Simulation summary

Formula & Symmetry & System & lab value & Functional & Remark & Result \\
\hline
HfZrS2Te2 & P3m1 & - & - & r2SCAN meta-GGA & doubtful: the gap is so narrow that the bands may be crossed or inverted & calculated smallest direct gap 0.546 eV \\
Al3GaO4 & P1 & +2.4% uniaxial strain along [001] & - & r2SCAN meta-GGA & without LO-TO splitting & highest zone-center phonon 736 cm-1 \\
Ca$_{2}$Nb$_{2}$O$_{7}$ & C2/m & - & Ca2Nb2O7 (phase not stated): band gap = 4.3 eV (powder) & DD-r2SCANH & - & calculated band gap 7.25 eV \\
VNi8 & I4/mmm & - & - & r2SCAN meta-GGA & - & formation energy -0.09 eV/atom \\